Computed values

## InMo3Te3 (space group P63/m)
r2SCAN+rVV10 results
orbital-resolved DOS at E_F for In 5s (eV⁻¹ per In atom): 0.001
orbital-resolved DOS at E_F for In 5p (eV⁻¹ per In atom): 0.034
orbital-resolved DOS at E_F for Mo 4d (eV⁻¹ per Mo atom): 0.11
orbital-resolved DOS at E_F for Te 5s (eV⁻¹ per Te atom): 0.002
orbital-resolved DOS at E_F for Te 5p (eV⁻¹ per Te atom): 0.017

## nickel monoaluminide (space group C2/m)
DFT-r2SCAN results
nearest-neighbour bond length d(Ni–Al): 2.36 Å

## Nb₃VTe₈ (space group P-6m2)
r2SCAN+rVV10 results
magnetization: 0.13 T
spin polarization at the Fermi level: -16 %

## HgGa₄As₄S (space group R3m)
DFT-r2SCAN results
B_0: 69 GPa

## C₈H₁₄N₄NiO₈ (space group C2/c)
r2SCAN+rVV10 results
magnetization: 0.083 T

## YCuOS (space group P4/nmm)
DFT-r2SCAN results
sulfur 3p occupation number per atom: 4.9
centre of gravity of the occupied S 3p states with respect to the top of the valence band: -3.91 eV

## Mn5Co (space group P4/mmm)
DFT-r2SCAN results
ΔE_f: -0.10 eV atom⁻¹

## BaYCr₂O₈ (space group C2)
r2SCAN+U results
stiffness coefficient c11: 72.4 GPa
stiffness coefficient c12: 43.4 GPa
stiffness coefficient c13: 34.7 GPa
stiffness coefficient c22: 80.5 GPa
stiffness coefficient c23: 35.7 GPa
stiffness coefficient c33: 106 GPa

## Sr₃Ca₂Rh₂ (space group C2/m)
DFT-r2SCAN results
color coordinate L*: 76
CIE a*: 4
CIELAB yellow-blue coordinate b*: 2
C* (CIELAB color): 4

## LiPd₅Tl₂ (space group I4/mmm)
DFT-r2SCAN results
Fermi-level DOS including spin-orbit effects: 0.42 per eV per atom

## Li2Fe(AsO4)(CO3) (space group P21/m)
r2SCAN+U shifted to the HSE06 gap results
index of refraction for b-polarized light (589 nm): 1.72
n(589 nm) for E ⊥ bc: 1.73
index of refraction for c-polarized light (589 nm): 1.84

## Zr₃CoIr₂Ga₂Al (space group Amm2)
DFT-r2SCAN results
volume per atom: 16.6 Å3/atom

## Mn3VCl8 (space group R-3m)
r2SCAN+U+rVV10 shifted to the HSE06 gap results
n_∞: 1.83
high-frequency dielectric constant: 3.36
index of refraction n for 589 nm light: 1.87
Δn(λ → ∞): 0.057
optical anisotropy Δn (589 nm): 0.065
constringence: 37

## Ba₃Ag₂As₄ (space group C2/m)
r2SCAN+rVV10 results
Im ε_inter at ħω = 0.5 eV: 36
Im ε_inter at ħω = 0.75 eV: 20
Im ε_inter at ħω = 1 eV: 14
Im ε_inter at ħω = 1.25 eV: 8.2
Im ε_inter at ħω = 1.5 eV: 7.3
Im ε_inter at ħω = 2 eV: 8.9

## Cs₂Sn₂O₃ (space group Pnma)
r2SCAN+rVV10 results
cesium 5p occupation number per atom: 5.9
centre of gravity of the occupied Cs 5p states with respect to the top of the valence band: -8.26 eV
tin 5s occupation number per atom: 1.3
centre of gravity of the occupied Sn 5s states with respect to the top of the valence band: -4.37 eV
tin 5p occupation number per atom: 1.5
centre of gravity of the occupied Sn 5p states with respect to the top of the valence band: -2.32 eV

## Ba2YF7 (space group Pnma)
DFT-r2SCAN results
ΔE_f: -4.22 eV atom⁻¹